r2SCAN+U gives A-site-ordered perovskite Cr$_4$Cu$_3$BiO$_{12}$ a formation energy of -1.7 eV per atom.
r2SCAN+U+rVV10 gives MnKRb$_2$Cl$_6$ (space group P2$_1$/c) a formation energy of -1.9 eV per atom.
r2SCAN+rVV10 predicts that AgSbCl$_4$ (space group C2/c) has a formation energy of -0.9 eV per atom.
DFT (r2SCAN) gives GaPdY (space group P$\bar{6}$m2) a formation energy of -0.9 eV per atom.
r2SCAN+rVV10 gives HBr phase III (space group Cmc21) a formation energy of -0.3 eV per atom.
DFT (r2SCAN) gives CoFeP$_2$ (space group P2$_1$/m) a formation energy of -0.5 eV per atom.
DFT (r2SCAN) predicts that EuTiP$_2$O$_8$ (space group C2) has a formation energy of -2.9 eV per atom.
r2SCAN+U gives SrMn(PO4)2 (space group P-1) a formation energy of -2.5 eV per atom.
DFT (r2SCAN) predicts that HfTi2Au6 (space group C2/m) has a formation energy of -0.4 eV per atom.
DFT (r2SCAN) gives Hg$_2$HF$_5$ (space group Cmcm) a formation energy of -1.5 eV per atom.
r2SCAN+rVV10 gives Bi$_2$AuAgRb$_4$ (space group C2/m) a formation energy of -0.4 eV per atom.
DFT (r2SCAN) predicts that Pd6ZnBi (space group P4/mmm) has a formation energy of -0.3 eV per atom.
r2SCAN+rVV10 gives Y5AsTe5 (space group C2/m) a formation energy of -1.7 eV per atom.
DFT (r2SCAN) predicts that Ag2GeTeO6 (space group P-31c) has a formation energy of -1.0 eV per atom.
DFT (r2SCAN) predicts that NiAsS (space group P2$_1$/c) has a formation energy of -0.4 eV per atom.
DFT (r2SCAN) gives Na2AgTiF8 (space group Cmmm) a formation energy of -2.9 eV per atom.
DFT (r2SCAN) gives Sn$_2$Al$_3$NiLa$_3$ (space group P$\bar{6}$2m) a formation energy of -0.6 eV per atom.
r2SCAN+rVV10 gives NbFr$_2$I$_2$Br$_4$ (space group I4/mmm) a formation energy of -1.4 eV per atom.
DFT (r2SCAN) gives BaK$_2$S$_{12}$O$_{12}$ (space group P2/c) a formation energy of -1.3 eV per atom.
r2SCAN+rVV10 predicts that CaSr$_2$Te$_3$ (space group P$\bar{3}$m1) has a formation energy of -2.0 eV per atom.
DFT (r2SCAN) gives In$_4$Pt$_3$PdSr$_2$ (space group P$\bar{4}$m2) a formation energy of -0.8 eV per atom.
DFT (r2SCAN) gives SnPd$_7$P$_2$Te$_2$ (space group I4/mmm) a formation energy of -0.5 eV per atom.
DFT (r2SCAN) predicts that Ir$_2$BaGeAs (space group I4mm) has a formation energy of -0.7 eV per atom.
r2SCAN+rVV10 predicts that Be4(P2S6)3 (space group C2/m) has a formation energy of -0.5 eV per atom.
DFT (r2SCAN) predicts that Zn$_4$ZrSc$_5$ (space group P4/mmm) has a formation energy of -0.3 eV per atom.
DFT (r2SCAN) predicts that CoTeSe$_2$ (space group C2/m) has a formation energy of -0.2 eV per atom.
DFT (r2SCAN) predicts that Sr4ZnIn3 (space group P4/mmm) has a formation energy of -0.4 eV per atom.
DFT (r2SCAN) gives PaCoTlS$_3$ (space group Cmcm) a formation energy of -1.2 eV per atom.
r2SCAN+rVV10 gives PuBiRb$_2$Se$_4$ (space group P2/m) a formation energy of -1.4 eV per atom.
DFT (r2SCAN) predicts that RhNiMg$_2$ (space group P4/mmm) has a formation energy of -0.3 eV per atom.
r2SCAN+rVV10 gives NbCs$_2$I$_5$Br (space group I4mm) a formation energy of -1.2 eV per atom.
r2SCAN+rVV10 predicts that BiCeCl$_6$ (space group C2/m) has a formation energy of -1.9 eV per atom.